Computed values

Sc3Rh4Zn (R-3m), Lu substituting for Sc (14-fold site), 1 in 12 by DFT (PBEsol) (remark: doubtful: the k-mesh, or the interpolation on it, may be too coarse) -> average DOS within approximately ±0.4 eV of the Fermi level 0.319 states/eV per atom
HfIrGa5 (P4/mmm) by DFT-LDA -> average DOS within approximately ±0.4 eV of the Fermi level 0.365 states/eV per atom
Ti4Al3 (Cmmm) by AM05 -> average DOS within approximately ±0.4 eV of the Fermi level 0.707 states/eV per atom
TiW2 (Fd-3m), Zr-for-Ti substitution (Zr_Ti), 1 in 8 by DFT-LDA -> average DOS within approximately ±0.4 eV of the Fermi level 0.549 states/eV per atom
CaY2SnN (P4/mmm), neutral Ca antisite on the Y site (Ca_Y), 30-atom cell by DFT (PBEsol) -> average DOS within approximately ±0.4 eV of the Fermi level 0.376 states/eV per atom
TaNi4Cu (F-43m), neutral Cu vacancy, 24-atom cell by r2SCAN+SOC -> average DOS within approximately ±0.4 eV of the Fermi level 0.698 states/eV per atom
Zr3NiCu2Al3 (P31m), neutral Cu antisite on the Zr site (Cu_Zr), 27-atom cell by DFT (PBEsol) -> average DOS within approximately ±0.4 eV of the Fermi level 0.593 states/eV per atom
Zr5Si3N (P63/mcm), Hf-for-Zr substitution (Hf_Zr) (8-fold site), 1 in 20 by optB88-vdW -> average DOS within approximately ±0.4 eV of the Fermi level 0.445 states/eV per atom
LaSc2Ni (P4/mmm), Co-for-Ni substitution (Co_Ni), 1 in 8 by r2SCAN meta-GGA -> average DOS within approximately ±0.4 eV of the Fermi level 1.043 states/eV per atom
Sr3Fe2GaO9 (P-3m1) by DFT (PBEsol) -> average DOS within approximately ±0.4 eV of the Fermi level 0.259 states/eV per atom, spin polarization around the Fermi energy -24.03 %, maximum atom-resolved spin moment 2.425 μ_B
Pd2Au (I4/mmm), Cd-for-Au substitution (Cd_Au), 1 in 9 by DFT-LDA -> average DOS within approximately ±0.4 eV of the Fermi level 1.181 states/eV per atom
TiPt4Se5Te5 (P3m1) by vdW-DF-C09 -> average DOS within approximately ±0.4 eV of the Fermi level 0.432 states/eV per atom, spin polarization around the Fermi energy 2.11 %, maximum atom-resolved spin moment 0.056 μ_B
Ta3Pd2 (I4/mmm) by HSE06 hybrid DFT -> average DOS within approximately ±0.4 eV of the Fermi level 0.547 states/eV per atom
Ir7Ni (Fm-3m) by HSE06 hybrid DFT -> average DOS within approximately ±0.4 eV of the Fermi level 0.579 states/eV per atom, spin polarization around the Fermi energy -19.85 %, maximum atom-resolved spin moment 1.308 μ_B
D03 Fe3Si by LDA (VWN) -> average DOS within approximately ±0.4 eV of the Fermi level 1.004 states/eV per atom, spin polarization around the Fermi energy 25.23 %, maximum atom-resolved spin moment 2.403 μ_B [lab value: ordered moment = 2.15 μB (Cu2MnAl type, for Fe, Fe II site)]
Hf6InN (R-3), neutral In-on-Hf antisite, 32-atom cell by r2SCAN meta-GGA -> average DOS within approximately ±0.4 eV of the Fermi level 0.720 states/eV per atom
HgPbSn4TeSSe4 (Cmmm) by DFT-LDA -> average DOS within approximately ±0.4 eV of the Fermi level 0.259 states/eV per atom
Pt6Cu2Zn (Fmmm) by v2-sregTM -> average DOS within approximately ±0.4 eV of the Fermi level 0.868 states/eV per atom
Y6SbP2S3 (C2/m), Te-for-P substitution (Te_P), 25% Te by v2-sregTM -> average DOS within approximately ±0.4 eV of the Fermi level 0.352 states/eV per atom
Sc2NiIn (P4/mmm), neutral C interstitial (C_i), 32-atom cell by HSEsol -> average DOS within approximately ±0.4 eV of the Fermi level 0.366 states/eV per atom
Ba2HfMoO6 (Fm-3m) by mBEEF -> average DOS within approximately ±0.4 eV of the Fermi level 0.281 states/eV per atom, spin polarization around the Fermi energy 99.79 %, maximum atom-resolved spin moment 1.658 μ_B
Ni8Sn2Sb (Immm) by DFT-LDA -> average DOS within approximately ±0.4 eV of the Fermi level 0.821 states/eV per atom
Ti6N2O (P-31m) by SG4 -> average DOS within approximately ±0.4 eV of the Fermi level 0.753 states/eV per atom
SrAuIn2Ge (I4mm), Na substituting for Sr, 1 in 5 by N12 -> average DOS within approximately ±0.4 eV of the Fermi level 0.303 states/eV per atom
Ti8Ta8C15N (Fmm2) by optB88-vdW -> average DOS within approximately ±0.4 eV of the Fermi level 0.292 states/eV per atom
HfCuGaAl (Pmmm), Zn substituting for Ga, 1 in 8 by r2SCAN+SOC -> average DOS within approximately ±0.4 eV of the Fermi level 0.356 states/eV per atom
Ag3ZnIn8 (Pm-3m) by DFT (PBEsol) -> average DOS within approximately ±0.4 eV of the Fermi level 0.389 states/eV per atom
YbCu2 (P63/mmc), neutral Cu antisite on the Yb site (Cu_Yb), 36-atom cell by HSE06 hybrid DFT (remark: doubtful) -> average DOS within approximately ±0.4 eV of the Fermi level 0.380 states/eV per atom
TiCrCo2 (P4/mmm) by DFT (PBEsol) -> average DOS within approximately ±0.4 eV of the Fermi level 0.721 states/eV per atom, spin polarization around the Fermi energy 46.71 %, maximum atom-resolved spin moment 2.111 μ_B
Mo4AgCuAl10 (Pmmm), neutral O interstitial (O_i), 32-atom cell by OFR2 -> average DOS within approximately ±0.4 eV of the Fermi level 0.202 states/eV per atom
La4SnPTe2 (P2/m), neutral La vacancy (V_La) (next to 2 P, 1 Sn and 3 Te), 32-atom cell by HISS -> average DOS within approximately ±0.4 eV of the Fermi level 0.167 states/eV per atom
HfIr3B4 (P-3), neutral Hf vacancy, 48-atom cell by v2-sregTM -> average DOS within approximately ±0.4 eV of the Fermi level 0.189 states/eV per atom